DFT results

Calculations on intermetallic TiAgCuSn (F-43m) (lattice fixed to that of TiRhCuSn) with optB88-vdW (remark: doubtful) yield a magnetic moment per atom of 0.00 Bohr magnetons per atom. With PBEsol, we obtain for Mn<sub>3</sub>HgS<sub>3</sub>Te (Pmm2) (remark: not the ground state) a magnetic moment per atom of 1.80 Bohr magnetons per atom. With r2SCAN, we obtain for MnAsS<sub>4</sub> (C2/m) a magnetic moment per atom of 0.38 Bohr magnetons per atom. With r2SCAN, we obtain for Mn2HfGeN4 (Cm) (remark: not the ground state) a magnetic moment per atom of 1.25 Bohr magnetons per atom. Calculations on α-O (C2/m) (at 1.5 GPa) with r2SCAN+D3(BJ)+SOC yield a magnetic moment per atom of 1.00 Bohr magnetons per atom. Calculations on rubidium vanadium manganese fluoride (Rb<sub>2</sub>VMnF<sub>6</sub>) (Fm-3m) with SCAN+rVV10 yield a magnetic moment per atom of 0.20 Bohr magnetons per atom. With HSE06, we obtain for MnRuNiAl (F-43m) a magnetic moment per atom of 1.13 Bohr magnetons per atom. With TASK, we obtain for copper manganese iodide (Cu<sub>2</sub>MnI<sub>4</sub>) (I-42m) (lattice fixed to that of Cu<sub>2</sub>CoI<sub>4</sub>) a magnetic moment per atom of 0.00 Bohr magnetons per atom. Calculations on intermetallic ReCr<sub>5</sub> (P2/m) with r2SCAN (remark: doubtful) yield a magnetic moment per atom of 0.08 Bohr magnetons per atom. Calculations on B19 TiAu martensite (under biaxial strain of -2% in the (100) plane) with AM05+SOC yield a magnetic moment per atom of 0.24 Bohr magnetons per atom. Calculations on intermetallic Fe<sub>2</sub>Pd<sub>3</sub>Au (P4/mmm) with PBEsol yield a magnetic moment per atom of 1.14 Bohr magnetons per atom. With PBEsol, we obtain for tantalum vanadium iridium oxide (TaVIr<sub>2</sub>O<sub>8</sub>) (Immm) (under biaxial strain of +0.5% in the (001) plane) a magnetic moment per atom of 0.07 Bohr magnetons per atom.